Computed values

Formula & Symmetry & Functional & Remark & Formation energy from the elements [eV atom⁻¹] & experiment \\
\hline
Sr6NiPt & #149 & DFT-HSE06 & - & -0.28 & - \\
HfTi3Bi2P2 & #156 & r2SCAN+D3(BJ)+SOC & doubtful: it includes the strain energy of another functional's geometry & -0.89 & - \\
ZrAsS & #71 & PET-MAD-S 1.6 (machine-learned potential) & - & -1.43 & - \\
Ti3Rh3Pt3CuPd2 & #2 & PET-OMat-S (machine-learned potential) & - & -0.71 & - \\
Mg2Co4As3P & Amm2 & DFT-HSE06 & doubtful & -0.27 & - \\
YZr2Ni9 & #166 & DFT-HSE06 & - & -0.31 & - \\
Zr3Nb2MoN6 & #187 & DFT-HSE06 & - & -1.28 & - \\
Cs2ZnSnTeSe3 & #8 & PET-OMat-S (machine-learned potential) & - & -0.79 & - \\
WRuNi2 & #119 & GAM & doubtful: it includes the strain energy of another functional's geometry & 0.04 & - \\
Co3SiGe3 & #8 & RPA@r2SCAN & - & -0.07 & - \\
Cd3ZnTe2Se2 & #5 & DFT-PBEsol & - & -0.48 & - \\
CaY2Ru & #123 & DFT-r2SCAN & - & -0.24 & - \\
SrCuGe & P63/mmc & N12 & doubtful: it includes the strain energy of another functional's geometry & -0.27 & - \\
Pb2CdS2Se & #1 & r2SCAN+rVV10 & - & -0.70 & - \\
K2PdS2 & Cmc21 & r2SCAN+SOC & doubtful: it includes the strain energy of another functional's geometry & -1.08 & - \\
super-Cmcm InSb & - & MS1 & doubtful: it includes the strain energy of another functional's geometry & -0.02 & InSb (zincblende, F-43m): formation enthalpy = -30.5 kJ/mol (300 K) \\
ZnAlPS & #160 & DFT-r2SCAN & - & -0.88 & - \\
ordered In0.5Al0.5S & #12 & DFT-HSE06 & doubtful: it includes the strain energy of another functional's geometry & -0.90 & - \\
Ga2Ge2O7 & #14 & DFT-PBEsol & - & -1.76 & - \\
Nb2CSe2 & #166 & r2SCAN+D3(BJ) & - & -0.93 & - \\
BaIn & #63 & DFT-HSE06 & doubtful: it includes the strain energy of another functional's geometry & -0.51 & - \\
ReWCr10 & #2 & DFT-HSE06 & doubtful: the reference from which the result counts may be unsound & 0.87 & - \\
Ti2SnPtSe8 & #12 & r2SCAN+D3(BJ) & - & -0.81 & - \\
V5RuFe4 & #123 & DFT-PBEsol & - & -0.18 & - \\
Zr2TiGa2 & #127 & DFT-r2SCAN & - & -0.62 & - \\
Mg4Zr4Pd3AuIn4 & #215 & PET-OMat-S (machine-learned potential) & - & -0.41 & - \\
CdZnGe2As4 & #82 & DFT-HSE06 & - & -0.19 & - \\
InGa4As4Sb & #44 & DFT-HSE06 & - & -0.37 & - \\
HfNbV2C4 & R3m & DFT-HSE06 & - & -0.64 & - \\
Sc5ZrIn4 & #123 & SevenNet-l3i5 (machine-learned potential) & doubtful: it relaxed to a cell whose proportions differ from the given one's by over 8% & -0.37 & - \\
Ba2SrV2O8 & #166 & MS0 & doubtful: it includes the strain energy of another functional's geometry & -3.05 & - \\
Sc6Zn5Sn & #65 & mBEEF & doubtful: it includes the strain energy of another functional's geometry & -0.46 & - \\